Computed values

Q: What does HSE06 hybrid DFT give for the (001) surface of RbSbS2 (P-1) (11.5 Å film)?
A: The calculated energy band gap is 2.67 eV.

Task: estimate the EV93 result for Nd₂Fe₂O₃Se₂ (I4/mmm).
Answer: calculated energy band gap 0.00 eV

Q: What does HISS give for Pb₅Se₂Te₃ (Immm)?
A: The calculated energy band gap is 1.04 eV.

Q: What does r2SCAN+rVV10 give for the (100) facet of HfTiNiSi₂ (I4̄m2) (7.6 Å film)?
A: The calculated energy band gap is 0.00 eV.

Q: What does HSE12s give for ZrTiTa3Si4 (P21)?
A: The calculated energy band gap is 0.00 eV.

Q: What does WC give for the (112̄0) facet of BaYPt₂P₂ (P3̄m1) (10.3 Å film)?
A: The calculated energy band gap is 0.00 eV.

Q: What does HSE06 hybrid DFT give for the (112̄0) facet of K₄CdBi₂ (R3̄m) (15.2 Å film)?
A: The calculated energy band gap is 0.60 eV.

Task: estimate the r2SCAN meta-GGA result for the (112̄0) facet of PdNi₃ (R3̄m) (5.1 Å film).
Answer: calculated energy band gap 0.00 eV

Task: estimate the BEEF-vdW result for MnPd₅Ni₆ (Pmm2).
Answer: calculated energy band gap 0.00 eV

Task: estimate the r2SCAN meta-GGA result for GaAl₅As₄Sb₂ (Cm).
Answer: calculated energy band gap 0.20 eV

Task: estimate the HSE06 hybrid DFT result for TaW2Mo5 (P42/mmc).
Answer: calculated energy band gap 0.00 eV

Q: What does HSE06 hybrid DFT give for BaCdS2O8 (P-1)?
A: The calculated energy band gap is 6.56 eV.

Q: What does PBEsol+DMFT give for the (110) facet of Ti₂FeCoSb₂ (I4̄2d) (6.2 Å film)?
A: The calculated energy band gap is 0.00 eV.

Q: What does HSE06 hybrid DFT give for the (110) facet of Hf₅CN₄ (C2/m) (9.1 Å film)?
A: The calculated energy band gap is 0.00 eV.

Q: What does GW (G0W0 from r2SCAN) give for ZnSiO₃ (Pnma)?
A: The calculated energy band gap is 6.31 eV.

Task: estimate the HSE06 hybrid DFT result for K₆AsBi (P6̄m2).
Answer: calculated energy band gap 0.52 eV

Task: estimate the HISS result for InAlSbAs (P3m1).
Answer: calculated energy band gap 0.91 eV

Q: What does DFT (PBEsol) give for the (010) facet of CoAl₂Si₂ (C2/m) (7.3 Å film)?
A: The calculated energy band gap is 0.00 eV.

Q: What does HSE06 hybrid DFT give for the (010) surface of Y3Ni2Si2 (Immm) (8.1 Å film)?
A: The calculated energy band gap is 0.00 eV.

Q: What does BEEF-vdW give for a (110) thin film of Sr₄RhAg₂ (about 13 Å thick (on the ordered crystal's own axes), with Ba for the outermost Sr)?
A: The calculated energy band gap is 0.00 eV.

Q: What does HSE06 hybrid DFT give for the (11-20) surface of Zr2TiVN4 (R3m) (7.7 Å film)?
A: The calculated energy band gap is 0.00 eV.

Q: What does DFT (PBEsol) give for the (100) facet of V₃W₂Mo₃ (Immm) (4.6 Å film)?
A: The calculated energy band gap is 0.00 eV.

Q: What does PBEsol+D3 give for Ag₂B₂SSe₃ (P1)?
A: The calculated energy band gap is 1.71 eV.

Task: estimate the HSE12s result for the (110) facet of Mg₃BN₃ (P4/mmm) (8.7 Å film).
Answer: calculated energy band gap 1.61 eV

Task: estimate the HSE06 hybrid DFT result for a sheet of ZrSnSe4.
Answer: calculated energy band gap 0.43 eV

Task: estimate the r2SCAN meta-GGA result for a nanosheet of AlB₂N₃ (P6₃/mcm) (3 layers).
Answer: calculated energy band gap 3.89 eV

Task: estimate the HSE12 result for a (112̄0) thin film of HfN (about 8 Å thick).
Answer: calculated energy band gap 0.00 eV

Q: What does r2SCAN+SOC give for the (110) facet of Ti₄Ta₄W₃ (C2/m) (8.9 Å film)?
A: The calculated energy band gap is 0.00 eV.

Q: What does HSE12s give for a (100) film of Ti2In5 (about 10 Å thick)?
A: The calculated energy band gap is 0.00 eV.

Q: What does HSE06 hybrid DFT give for the (100) facet of Zn₄O₃S (I4̄2m) (11.9 Å film)?
A: The calculated energy band gap is 1.10 eV.

Q: What does r2SCAN meta-GGA give for the (100) surface of Mg2HgZnSe4 (I-42m) (11.9 Å film)?
A: The calculated energy band gap is 1.68 eV.

Task: estimate the HSE06 hybrid DFT result for the (0001) facet of Mg₄Zn₃ (P6₃/m) (9.2 Å film).
Answer: calculated energy band gap 0.00 eV